[DFT-HSE06] RbScSe2O7 (R-3m): calculated band gap = 5.55 eV